Computed values

Calculations on AuHg3SO [Pmm2] with PBE+D3(BJ) (remark: doubtful) yield an electronic DOS in a window of about ±0.4 eV centered on the Fermi energy of 0.370 states/eV per atom.
With PBE, we obtain for the (11-20) facet of ordered KCl0.5Br0.5 [R-3m] (6.9 Å thick film) a valence band maximum below the vacuum level of 5.5 eV.
Calculations on ScNbAlGaSb2 [Cm] with PBEsol yield a formation energy from the elements of -0.3 eV per atom.
With PET-OMat-S (machine-learned potential), we obtain for the (110) facet of WMo6 [C2/m] (13.0 Å thick film) a surface energy of 3.0 J/m2.
Calculations on the (11-20) facet of In2NP [P3m1] (9.7 Å thick film) with PBE yield a mean distance to the closest neighbouring atom of 2.248 angstrom, a film thickness measured between the outermost atomic centers of 8.818 angstrom and a shortest nearest-neighbor distance of 2.081 angstrom.
Calculations on wurtzite AlN [P63mc] with PBE yield a calculated largest gap near E_F of 4.056 eV and a calculated HOMO-LUMO energy gap ΔE_HL of 4.056 eV. Experiment gives it a band gap of 6.2 eV (wurtzite, 298 K).
With GFN1-xTB (tight binding), we obtain for V substituting for Mo in TiMoS4 [P-6m2] (1 in 4) an electronic DOS in a window of about ±0.4 eV centered on the Fermi energy of 0.674 states/eV per atom.
With r²SCAN, we obtain for the (110) facet of tetragonal AgInS2 (4.2 Å thick film) an EA of 3.9 eV.